Calculated properties

Crystal; Symmetry; Case; experimental value; Method; Remark; Result
monoclinic CaVF5; No. 15; -; -; DFT-r2SCAN; -; "elongation of the Wulff shape 1.02; equilibrium morphology flatness 1.25; area fraction of the dominant facet family in the Wulff shape 47 %; mean specific surface energy of the Wulff polyhedron 0.599 J/m2; ΔEf (5 nm particle) -3.622 eV/atom; ECS sphericity 0.89"
SnGeO3; R-3; -; -; r2SCAN+rVV10; -; magnetic moment 0.00 Bohr magnetons per atom
Sr3CaS4; Cmmm; -; -; DFT-HSE06; -; formation energy from the elements -2.32 eV/atom
hexagonal Y10Pb3Sn3; No. 189; -; -; DFT-r2SCAN; -; "crystal density 6.68 g/cm3; energy relative to competing phases 0 meV atom⁻¹; cohesive energy per atom 4.52 eV/atom; electronic DOS g(EF) 0.47 per eV per atom"
monoclinic Hg2BeTe3; No. 9; -; -; r2SCAN+rVV10; -; "crystal density 7.33 g/cm3; energy relative to competing phases 17 meV atom⁻¹; cohesive energy per atom 2.37 eV/atom"
trigonal Ba8Bi15VO48; No. 149; -; -; DFT-HSE06; -; calculated band gap with SOC 2.61 eV
triclinic CeHf3O8; No. 1; La at the Ce position (La_Ce); -; r2SCAN, against HSE06's band edges; -; "EA − EV 0.80 eV; energy separation between the deepest defect level and the nearest band edge 0.80 eV"
monoclinic Ba5Mg4Au4; No. 12; -; -; DFT-r2SCAN; -; "shear modulus G 11 GPa; tensile modulus 27 GPa"
Tl4P2O7; P-3m1; -; Tl4P2O7 (monoclinic): density 6.786 g/cm³ (293 K); r2SCAN+rVV10; -; "crystal density 7.80 g/cm3; energy relative to competing phases 1 meV atom⁻¹; cohesive energy per atom 4.62 eV/atom"
monoclinic palladium sulfate; No. 15; -; -; DFT-HSE06; -; "calculated minimum direct band gap 3.15 eV; calculated band gap with SOC 3.15 eV"
tetragonal Y2MgGa2; No. 127; H at an interstitial site (H_i); -; DFT-r2SCAN; -; "binding energy of a single interstitial H atom 0.70 eV; lattice volume expansion due to a single hydrogen interstitial -3.2 Å^3; difference in total cell magnetic moment (with minus without one interstitial H atom) 0.00 Bohr magnetons"
rhombohedral Tl2Zr(BO3)2; No. 166; -; -; DFT-HSE06; -; calculated energy band gap 4.78 eV
trigonal TbRh3Sn2; No. 164; -; -; DFT-PBEsol; -; formation energy from the elements -0.68 eV/atom
Rb2As3; Fmmm; -; -; DFT-HSE06; -; calculated minimum direct band gap 0.94 eV
monoclinic LaSc3Te6; No. 11; -; -; DFT-HSE06; -; "calculated minimum direct band gap 0.53 eV; calculated band gap with SOC 0.36 eV"
orthorhombic Zr2Te; No. 62; -; -; DFT-r2SCAN; -; "shear modulus G 53 GPa; tensile modulus 138 GPa"
K2As; R-3m; (0001) surface; -; r2SCAN+rVV10; -; surface energy σ 0.26 J/m2
orthorhombic Pd3InSb2; No. 63; -; -; DFT-r2SCAN; -; "shear modulus G 32 GPa; tensile modulus 87 GPa"
tetragonal magnesium germanium phosphide; No. 122; -; MgGeP2 (sphalerite, F-43m): density 2.92 g/cm³ (298 K, X-ray); DFT-r2SCAN; -; "crystal density 2.99 g/cm3; energy relative to competing phases 5 meV atom⁻¹; cohesive energy per atom 3.50 eV/atom"
orthorhombic Sr2Al3; No. 43; N at an interstitial site (N_i); -; DFT-r2SCAN; -; difference in total cell magnetic moment (with minus without one interstitial N atom) -0.62 Bohr magnetons
rhombohedral In4SnSe8; No. 160; (02-21) face; -; r2SCAN+rVV10; -; surface energy σ 0.38 J/m2
tetragonal Ag3Hg2In3Te8; No. 81; pair: Ag Hg; -; PET-MAD, in a cluster expansion on structures that the potential relaxed and DFT didn't; -; "order–disorder transition temperature from an MLIP-based cluster expansion 770 K; cluster-expansion antisite content at 1000 K based on a machine-learning force field 29.8 %; chemical ordering energy from a cluster expansion fitted to a machine-learning potential 18 meV atom⁻¹"
RuB; P-6m2; (11-20) surface; -; DFT-r2SCAN; -; vacuum work function 4.29 eV
triclinic Mg15AuHf8O32; No. 1; -; -; DFT-r2SCAN; the magnetic order is undecided; magnetic moment 0.02 Bohr magnetons per atom